Formula & Space group & System & Method & Remark & Result & expt. \\
\hline
an extra Ca atom in amorphous AlN & - & mean over cells' lowest sites & DFT-r2SCAN & not checked against measurements; a learned potential made the glass; a charge between them is left out, as it didn't stay on the guest & (0/2+) thermodynamic transition level above the valence band edge 1.65 eV & - \\
zirconium orthosilicate (ZrSiO$_{4}$) & I4$_{1}$/amd & As$_\text{Si}$ defect & DD-RSH-CAM & this method missed its lab check & (−/+) thermodynamic transition level above the valence band edge 5.59 eV; (−/+) thermodynamic transition level below the conduction band edge 2.39 eV & - \\
substitutional defect C_Se in an unsupported 1T-HfSe$_{2}$ sheet one monolayer thick & - & - & dielectric-dependent range-separated hybrid r2SCAN & depends on the cell's size; one charge is never the lowest in HSE06 (negative U); a charge is only barely stable; such values missed their lab check & (−/0) thermodynamic transition level above the valence band edge 0.77 eV; (−/0) thermodynamic transition level below the conduction band edge 1.29 eV; vacuum-referenced (0/-1) charge transition level -5.72 eV & - \\
germanium-I & - & Ta$_\text{i}$ defect & G₀W₀@r2SCAN + r2SCAN relaxation energies & an unsure finite-size correction; a lower state may be missing; spin-orbit coupling matters here, and is left out; less sure for a partly filled d or f shell; not converged with the cell's size; not checked against measurements & (0/+) thermodynamic transition level above the valence band edge 0.60 eV & - \\
interstitial selenium embedded within a suspended 2H-phase WSe$_{2}$ monolayer subjected to 2% equibiaxial tension & - & - & rev-vdW-DF2 & such values missed their lab check & (+/2+) thermodynamic transition level above the valence band edge -0.40 eV; (+/2+) thermodynamic transition level below the conduction band edge 1.76 eV; vacuum-referenced (+2/+1) charge transition level -5.80 eV & - \\
h-BN & P63/mmc & Sr on B's site & r2SCAN+rVV10 with HSE06 band edges & the host's gap may be too narrow; this method missed its lab check & (0/+) thermodynamic transition level above the valence band edge 1.55 eV; (0/+) thermodynamic transition level below the conduction band edge 3.96 eV; (−/0) thermodynamic transition level above the valence band edge 2.43 eV; (−/0) thermodynamic transition level below the conduction band edge 3.09 eV & - \\
La atom inserted into amorphous Al$_{2}$SiO$_{5}$ & - & mean over cells' lowest sites & DFT-r2SCAN & not checked against measurements; a learned potential made the glass; a charge between them is left out, as it didn't stay on the guest & (+/3+) thermodynamic transition level above the valence band edge 3.20 eV & - \\
quartz (silicon dioxide) & P3$_{2}$21 & Pt$_\text{i}$ defect & DD-RSH-CAM & a lower state may be missing; spin-orbit coupling matters here, and is left out; less sure for a partly filled d or f shell; the host's gap may be too wide; this method missed its lab check & (+/2+) thermodynamic transition level above the valence band edge 3.38 eV; (+/2+) thermodynamic transition level below the conduction band edge 7.55 eV; (0/+) thermodynamic transition level above the valence band edge 6.16 eV; (0/+) thermodynamic transition level below the conduction band edge 4.77 eV; (2−/0) thermodynamic transition level above the valence band edge 8.59 eV; (2−/0) thermodynamic transition level below the conduction band edge 2.34 eV & - \\
Bi adsorbed on free-standing monolayer 1T-ZrSe$_{2}$ & - & - & DFT-HSE06 & such values missed their lab check & (+/2+) thermodynamic transition level above the valence band edge 0.33 eV; (+/2+) thermodynamic transition level below the conduction band edge 0.88 eV; vacuum-referenced (+2/+1) charge transition level -5.85 eV; (0/+) thermodynamic transition level above the valence band edge 0.90 eV; (0/+) thermodynamic transition level below the conduction band edge 0.30 eV; vacuum-referenced (+1/0) charge transition level -5.28 eV & - \\
aluminium antimonide (AlSb) & F$\bar{4}$3m & C$_\text{Sb}$ defect & r2SCAN+rVV10 with HSE06 band edges + a hydrogenic model with r2SCAN's band mass & spin-orbit coupling matters here, and is left out; this method missed its lab check & (−/0) thermodynamic transition level above the valence band edge 0.06 eV; (−/0) thermodynamic transition level below the conduction band edge 1.70 eV & - \\
Mo-substitutional Au in freestanding ML 2H-MoSe$_{2}$ & - & - & r2SCAN+rVV10 & such values missed their lab check & (+/2+) thermodynamic transition level above the valence band edge -0.63 eV; (+/2+) thermodynamic transition level below the conduction band edge 2.20 eV; vacuum-referenced (+2/+1) charge transition level -6.21 eV; (0/+) thermodynamic transition level above the valence band edge 0.29 eV; (0/+) thermodynamic transition level below the conduction band edge 1.28 eV; vacuum-referenced (+1/0) charge transition level -5.29 eV & - \\
β-trisilicon tetranitride & - & Si$_\text{i}$ defect, net spin 1 μB at charge +3 and 0 μB at charge +2, in a metastable form at charge +2 & DFT-HSE06 & - & (2+/3+) thermodynamic transition level above the valence band edge 0.28 eV; (2+/3+) thermodynamic transition level below the conduction band edge 5.48 eV & - \\
substitutional nitrogen impurity (N_O) in amorphous In-Ga-Zn-O of composition In:Ga:Zn = 2:1:1 & - & at an O site originally bonded to Ga at 1.87 Å, In at 2.05 Å, In at 2.14 Å & DFT-r2SCAN & a learned potential made the glass; not checked against measurements, and a related check on crystals missed; one site in one model & (−/+) thermodynamic transition level above the valence band edge 0.35 eV & - \\
beta-gallia & C2/m & Si$_\text{O}$ defect, on the 4i site with 3 Ga neighbours at a mean 1.87 Å & r2SCAN with HSE06 band edges & an unsure finite-size correction; the host's gap may be too narrow & (2+/4+) thermodynamic transition level above the valence band edge 3.16 eV; (2+/4+) thermodynamic transition level below the conduction band edge 1.04 eV & - \\
rhombohedral antimony tritelluride & - & N$_\text{i}$ defect & DFT-HSE06 & an unsure finite-size correction; a lower state may be missing; spin-orbit coupling matters here, and is left out; a charge may not be stable; this method missed its lab check & (3−/−) thermodynamic transition level above the valence band edge 0.27 eV; (3−/−) thermodynamic transition level below the conduction band edge 0.16 eV & - \\
rutile stannic oxide & - & Ga$_\text{Sn}$ defect, in its lowest form at each charge & HSEsol & not checked against measurements & (0/+) thermodynamic transition level above the valence band edge 0.27 eV; ∂(ε(+1/0) − E$_{VBM}$)/∂P -8 meV/GPa; linear pressure coefficient of E$_{CBM}$ − ε(+1/0) 61 meV/GPa & - \\
ordered Hf$_{0.5}$Zr$_{0.5}$O$_{2}$ & Pc & (V$_\text{Zr}$–V$_\text{O}$) defect complex, an ordered alloy, in its lowest form at each charge & HSEsol & not checked against measurements & (4−/3−) thermodynamic transition level above the valence band edge 5.41 eV; ∂(ε(-3/-4) − E$_{VBM}$)/∂P 13 meV/GPa; linear pressure coefficient of E$_{CBM}$ − ε(-3/-4) 1 meV/GPa & - \\
cubic yttrium(III) oxide & - & As$_\text{O}$ defect & DFT-HSE06 & the host's gap may be too narrow; not checked against measurements & (+/3+) thermodynamic transition level above the valence band edge 2.12 eV; (+/3+) thermodynamic transition level below the conduction band edge 3.53 eV; (−/+) thermodynamic transition level above the valence band edge 3.46 eV; (−/+) thermodynamic transition level below the conduction band edge 2.19 eV & - \\
ferroelectric lithium metatantalate & R3c & As$_\text{O}$ defect & G₀W₀@r2SCAN + r2SCAN relaxation energies & the host's gap is unsure; not converged with the cell's size; not checked against measurements & (−/+) thermodynamic transition level above the valence band edge 4.16 eV & - \\
diamond cubic Si & Fd-3m & interstitial Ti, net spin 2 μB at charge +2 and 3 μB at charge +1 & DFT-r2SCAN & one charge would lose its carrier to a band; this level is far from its measurements; this method missed its lab check & (+/2+) thermodynamic transition level above the valence band edge -0.11 eV; (+/2+) thermodynamic transition level below the conduction band edge 0.88 eV & Si (Fd-3m): defect level above the valence band = 0.25 eV (for Ti, double donor, H180 level, usually assigned to interstitial Ti), defect level above the valence band = 0.27 eV (for Ti, double donor (+/++), interstitial) \\
one excess Li atom in hydrogenated a-SiCN at 21 at.% H & - & mean over cells' lowest sites & HSE06 on r2SCAN geometries & not checked against measurements; the glass is a bond-switching model; the guest binds to a flaw of the glass in some cells; charge or spin leaves the guest in some cells & (0/+) thermodynamic transition level above the valence band edge 2.15 eV & - \\
monoclinic ZrO2 & P21/c & Ge on Zr's site & DD-RSH-CAM & - & (2−/0) thermodynamic transition level above the valence band edge 4.49 eV; (2−/0) thermodynamic transition level below the conduction band edge 1.80 eV & - \\
Ti_Mo with an adjacent Te vacancy in freestanding single-layer 2H-MoTe$_{2}$ & - & - & rev-vdW-DF2 & such values missed their lab check & (0/+) thermodynamic transition level above the valence band edge -0.11 eV; (0/+) thermodynamic transition level below the conduction band edge 1.22 eV; vacuum-referenced (+1/0) charge transition level -5.19 eV; (−/0) thermodynamic transition level above the valence band edge 0.49 eV; (−/0) thermodynamic transition level below the conduction band edge 0.62 eV; vacuum-referenced (0/-1) charge transition level -4.59 eV & - \\
tetraboron carbide (B$_{4}$C) & Cm & As$_\text{C}$ defect, on the 2a site with 6 B neighbours at a mean 1.74 Å & G₀W₀@r2SCAN + r2SCAN relaxation energies & the host's gap may be too narrow; not converged with the cell's size; not checked against measurements & (−/+) thermodynamic transition level above the valence band edge 3.23 eV & - \\